MgHg4Te5 (I-4) / r2SCAN with the gap of HSE06, with independent particles / maximum principal long-wavelength index of refraction: 3.22 / single-oscillator energy E0: 2.0 eV
KY₂CuS₄ (Cmcm) / HSE06 hybrid DFT / net magnetic moment μ: 0.00 Bohr magnetons per atom
SnAs₄O₁₂ (Pbcn) / r2SCAN meta-GGA / enthalpy of formation: -1.31 eV atom⁻¹
Hf₂GaSi (P2₁/m) / r2SCAN meta-GGA / mean atomic volume: 17.7 Å^3/atom
YMoO₃ (Pnma) / r2SCAN meta-GGA / modulus of rigidity (G): 72 GPa / Young's modulus: 191 GPa
Ca₃Pd₂Ga₂ (Pbcm) / DFT (PBEsol) / modulus of rigidity (G): 27 GPa / Young's modulus: 70 GPa
CuAsO₄ (C2/c) / r2SCAN+rVV10 / mean atomic volume: 13.0 Å^3/atom
PdPt₈ (I4/mmm) / r2SCAN meta-GGA / mean atomic volume: 15.3 Å^3/atom